Calculated properties

At the r²SCAN+rVV10 level, a Zr atom (bonded to 4 N, and to 2 O of the surface) of intact adsorbed Zr(NEtMe)4 on hydroxylated monoclinic ZrO2(-111), with 4.5 bridging OH per nm² (coverage 0.75 per nm²) (remark: a bond of the surface opens) shows a shortest bond length Zr-N of 2.09 Å, a longest bond length Zr-N of 2.44 Å, a shortest bond length Zr-O (to the surface) of 2.19 Å, a longest bond length Zr-O (to the surface) of 2.28 Å and a height above the adsorbate-free surface's top heavy atom of 1.4 Å.
According to r²SCAN+rVV10, a Zr atom (in C8H26N4Zr; bonded to 4 N, and to 2 O of the surface) of reacted Zr(NMe2)4 (turned into C8H26N4Zr (with H2 from the slab, on O)) on anatase TiO2(001) hydroxylated to 4.7 terminal OH groups/nm² (coverage 0.78 per nm²) (remark: the real surface's full reconstruction is left out; other products may be lower) has a shortest bond length Zr-N of 2.07 Å, a longest bond length Zr-N of 2.41 Å, a shortest bond length Zr-O (to the surface) of 2.05 Å, a longest bond length Zr-O (to the surface) of 2.37 Å and a height above the adsorbate-free surface's top heavy atom of 1.7 Å.